Computed values

Calculations on an O atom (bonded to 1 In, 1 Ga and 1 Zn; 3.49 Å from the defect) at an O vacancy holding one H (charge -1; as H on metal; the missing O was bonded to 2 In, 1 Ga and 1 Zn; nearest metals In at 1.9 Å, Ga at 1.9 Å, Zn at 2.0 Å, In at 2.7 Å and Ga at 3.6 Å) in amorphous InGaZnO₄ cooled from the melt at 270 K/ps with DFT (r2SCAN) (remark: not checked against measurements; a learned potential made the glass; it may ionize in a larger cell; metals trap two of the electrons, and in HSE06 such forms are almost never as stable as charge +1; without the cell's charged background, about 0.2 eV higher per unit of positive charge; with the core hole its sign may differ) yield an initial-state O 1s core-level binding energy shift relative to the O average in the defect-free film of -0.07 eV and an initial-state ΔBE(O 1s) vs. the same atom without the defect of 0.02 eV.